CuCo₂O₄ (space group I4₁/amd) by r2SCAN+U → volume per atom 9.2 Å³ per atom
Tb₃GaTe₂ (space group C2/m) by DFT (r2SCAN) → volume per atom 28.6 Å³ per atom